{"compound": "Ag6SbAsO8", "space_group": "#195", "method": "vdW-DF3-opt1", "remark": "doubtful: the cell and its end members may not have kept one structure", "mixing enthalpy with respect to P-43n Ag3AsO4 and P-43n Ag3SbO4 [meV per atom]": 4.319}